First-principles data

## O-terminated TiN(111) with 1 ML O on the sites of the next N layer and H on 1/3 of the O atoms, reaction O-H* + Hf(OiPr)4 → O-Hf(OiPr)3* + iPrOH (Hf(OiPr)4 = tetraisopropoxohafnium), 1.62 nm² supercell, gas pressure 10 Pa
transition-state theory on r2SCAN+rVV10 results
remark: not checked against measurements
Arrhenius activation energy of the gaseous product's desorption step, 250 °C: 1.32 eV
log10 of the attempt frequency for desorption of the volatile product in s⁻¹ at 250 °C: 19.1
common logarithm of k_des in s⁻¹ for the volatile product at 250 °C: 6.4

## hexagonal-phase La2O3(0001) hydroxylated to 10.0 OH groups/nm², reaction [C6H6N]* + MoCl5 → Cl* + [C6H6N]MoCl4 at a full inhibitor layer of aniline (bound by aniline + OH* → C6H6N* + H2O; 3.3 per nm²), less one molecule per cell,, lateral cell area: 1.20 nm²
rev-vdW-DF2//r2SCAN+rVV10 results
remark: not checked against measurements; in the adsorbed product the ligand only bridges to the surface; the slab has a lower form; the surface has many forms, and lower ones may exist
reaction energy with the products still adsorbed, referenced to the separated reactants: -1.73 eV

## bare W(110) surface, reaction Hf(OiPr)4 → Hf(OiPr)3* + OiPr* (Hf(OiPr)4 = tetraisopropoxohafnium) at a full inhibitor layer of butanethiol (bound by BuSH → C4H9S* + ½ H2; 6.1 per nm²), less one molecule per cell,, lateral cell area: 1.48 nm²
optB88-vdW//r2SCAN+rVV10 results
remark: not checked against measurements; from a constrained structure, not a true saddle; the reference layer relaxed to a lower form
ETS − E(separated reactants): 4.62 eV
Ea from the adsorbed state: 5.67 eV
shift of the transition-state energy by the inhibitor, inhibited less uninhibited surface, each at its best site: 7.67 eV

## amorphous SiO2 with 4.1×10¹⁴ OH/cm², reaction O-H* + HfCl4 → O-HfCl3* + HCl at a full inhibitor layer of benzoic acid (bound by PhCOOH + OH* → C7H5O2* + H2O; 3.4 per nm²), 1.45 nm² supercell, gas pressure 10 Pa
transition-state theory on HSE06-D3(BJ)//r2SCAN+rVV10 results
remark: not checked against measurements; one patch of a glass that a learned potential made; the slab has a lower form; with estimated vibrations
log10 of the first-order rate constant for reaction of the adsorbed species, in s⁻¹, at 250 °C: -7.3

## amorphous HfO2 with 6.7×10¹⁴ OH/cm², reaction O-H* + MoOCl4 → O-MoOCl3* + HCl, lateral cell area: 1.19 nm²
HSE06-D3(BJ)//r2SCAN+rVV10 results
remark: not checked against measurements; one patch of a glass that a learned potential made
ΔEr for non-interacting reactants going to non-interacting products: -1.76 eV

## amorphous Ta2O5 with 4.7 OH per nm², carrying the product of Ru(chd)(CO)3 → Ru(chd)(CO)2* + CO, reaction Ru(chd)(CO)2* + H2 → Ru(chd)(CO)(H2)* + CO, 1.27 nm² cell, gas at 10 Pa
transition-state theory on HSE06-D3(BJ)//r2SCAN+rVV10 results
remark: not checked against measurements; one patch of a glass that a learned potential made; the ligand could probably leave far faster unaided; the precursor's own reaction is doubtful; the slab has a lower form; with estimated vibrations
log10 of the first-order rate constant for reaction of the adsorbed species, in s⁻¹, at 250 °C: -4.6

## amorphous Al2O3 with 7.2 OH per nm², MoO2Cl2 adsorbed on a full inhibitor layer of trimethoxy(phenyl)silane (bound by SiPh(OMe)3 + H* → SiC8H11O2* + CH4O; 1.8 per nm²), 1.11 nm² cell
r2SCAN+rVV10 results
remark: not checked against measurements; one patch of a glass that a learned potential made; the slab has a lower form
ΔE_ads for the molecularly adsorbed state (negative = stable): -0.85 eV

## bare Mo(110) surface, reaction [C4H9S]* + InCp → C5H5* + [C4H9S]In (InCp = (cyclopentadienyl)indium) at a full inhibitor layer of butanethiol (bound by BuSH → C4H9S* + ½ H2; 5.9 per nm²), less one molecule per cell,, 1.54 nm² supercell, gas pressure 10 Pa
transition-state theory on rev-vdW-DF2//r2SCAN+rVV10 results
remark: not checked against measurements; from a constrained structure, not a true saddle; with estimated vibrations
log10 of the first-order rate constant for reaction of the adsorbed species, in s⁻¹, at 250 °C: 7.9

## model Ru native oxide: disordered RuO2 overlayer on Ru(0001), 3.8 OH per nm², reaction Ru(chd)(CO)3 → Ru(CO)3* + chd* (Ru(chd)(CO)3 = tricarbonyl(1,3-cyclohexadiene)ruthenium), 1.57 nm² supercell, gas pressure 10 Pa
transition-state theory on r2SCAN+rVV10 results
remark: this method missed its lab check on sticking probabilities; a lower, reacted state exists; one patch of a glass that a learned potential made; the saddle may be that of another motion; with estimated vibrations
base-10 logarithm of the Arrhenius A factor for reaction from the adsorbed precursor state in s⁻¹ at 250 °C: 11.7
log10 of the first-order rate constant for reaction of the adsorbed species, in s⁻¹, at 250 °C: -2.7

## amorphous Si3N4 with 4.3 NH2 and 4.3 NH per nm², Mo(CO)6 adsorbed on a full inhibitor layer of octylphosphonic acid (bound by OctPO3H2 + NH2* → PC8H18O3* + NH3; 4.3 per nm²), less one molecule per cell,, 1.16 nm² cell
rev-vdW-DF2//r2SCAN+rVV10 results
remark: not checked against measurements; one patch of a glass that a learned potential made; the reference layer relaxed to a lower form; the slab has a lower form
ΔE_ads for the molecularly adsorbed state (negative = stable): -0.43 eV

## hydroxylated monoclinic ZrO2(-111), with 4.5 bridging OH per nm², carrying the product of Ru(dmbd)(CO)3 → Ru(dmbd)(CO)2* + CO, reaction Ru(dmbd)(CO)2* + H2 → RuH(CO)2(dmbd·H)*, 1.33 nm² supercell, gas pressure 10 Pa
transition-state theory on optB88-vdW//r2SCAN+rVV10 results
remark: not checked against measurements; an unconfirmed saddle; with estimated vibrations
log10 of the first-order rate constant for reaction of the adsorbed species, in s⁻¹, at 250 °C: -0.4

## native oxide of molybdenum, modeled as amorphous MoO3 with 4.1 OH per nm², reaction O-H* + HfCl4 → O-HfCl3* + HCl at a full inhibitor layer of pyridine (bound by pyridine → C5H4N* + H*; 2.0 per nm²), 1.46 nm² supercell, gas pressure 10 Pa
transition-state theory on rev-vdW-DF2//r2SCAN+rVV10 results
remark: not checked against measurements; a structure isn't fully relaxed; from a constrained structure, not a true saddle; its electronic state is in doubt; one patch of a glass that a learned potential made; with estimated vibrations
log10(k_rev/s⁻¹) at 250 °C: 9.4

## bare Cu(111), tricarbonyl(trimethylenemethane)ruthenium adsorbed on a full inhibitor layer of butyl(dimethylamino)dimethylsilane (bound by SiMe2(nBu)(NMe2) → SiC8H20N* + ½ H2; 1.3 per nm²), 1.48 nm² cell
rev-vdW-DF2//r2SCAN+rVV10 results
remark: not checked against measurements
ΔE_ads for the molecularly adsorbed state (negative = stable): -0.57 eV

## bare Ru(0001), HfCl4 adsorbed on a full inhibitor layer of 1,3-diisopropylimidazol-2-ylidene (bound by IiPr → C9H15N2* + ½ H2; 1.9 per nm²), less one molecule per cell,, 1.57 nm² cell, gas at 10 Pa
transition-state theory on r2SCAN+rVV10 results
remark: not checked against measurements; with estimated vibrations
log₁₀ of the equilibrium fractional surface coverage of the undissociated molecule at 250 °C, reactions excluded: 0.0

## Si(100)-(2×1), with one OH and one H on each dimer, and every OH on the same side of the row, tetrakis(dimethylamido)hafnium adsorbed on a full inhibitor layer of (dimethylamino)trimethylsilane (bound by SiMe3(NMe2) + H* → SiC3H9* + C2H7N; 3.4 per nm²), 1.18 nm² cell, gas at 10 Pa
transition-state theory on ωB97M-V//r2SCAN+rVV10 results
remark: not checked against measurements; with estimated vibrations
log₁₀ of the equilibrium fractional surface coverage of the undissociated molecule at 250 °C, reactions excluded: -9.7

## bare Co(0001), reaction [C4H10O3P]* + HfCl4 → Cl* + [C4H10O3P]HfCl3* at a full inhibitor layer of butylphosphonic acid (bound by BuPO3H2 → PC4H10O3* + ½ H2; 5.4 per nm²), less one molecule per cell,, 1.47 nm² cell
r2SCAN+rVV10 results
remark: not checked against measurements
reaction energy with the products still adsorbed, referenced to the separated reactants: -1.33 eV

## amorphous InGaZnO4 with 6.9×10¹⁴ OH/cm², reaction O-H* + RuO4 → O-RuO3(OH)*, 1.16 nm² supercell, gas pressure 10 Pa
transition-state theory on rev-vdW-DF2//r2SCAN+rVV10 results
remark: this method missed its lab check on sticking probabilities; one patch of a glass that a learned potential made; the slab has a lower form; with estimated vibrations
log10 of the first-order rate constant for reaction of the adsorbed species, in s⁻¹, at 250 °C: 2.7

## Si0.5Ge0.5(100) with OH on the Si end and H on the Ge end of each dimer, placed on alternate sides of the row, reaction O-H* + Ru(EtCp)2 → O-Ru(EtCp)* + EtCpH (Ru(EtCp)2 = bis(ethylcyclopentadienyl)ruthenium), 1.22 nm² supercell, gas pressure 10 Pa
transition-state theory on optB88-vdW//r2SCAN+rVV10 results
remark: r2SCAN+rVV10 missed its lab check on sticking probabilities; an upper limit; one random arrangement of the alloy
log10 of net reaction events per site per second at 150 °C, disregarding competing reactions: -11.1
log10 of net reaction events per site per second at 250 °C, disregarding competing reactions: -9.3
log10 of net reaction events per site per second at 350 °C, disregarding competing reactions: -8.1
log10 of net reaction events per site per second at 450 °C, disregarding competing reactions: -7.2